DFT results

According to DD-PBE0 on HSE06 geometries, Ga_As–Va_As in zinc-blende GaAs (charge +2, spin 1/2, about Cs symmetry, nucleus: As with 4 Ga at 2.43 to 2.46 Å, 4.02 Å from the atom with the most spin, mean of 2 alike) (remark: probably depends on the cell's size; the isotropic part lacks core polarization) has an isotropic ⁷⁵As hyperfine coupling a of 4.34 MHz and an axial ⁷⁵As hyperfine coupling b (A∥ = a + 2b) of 9.52 MHz.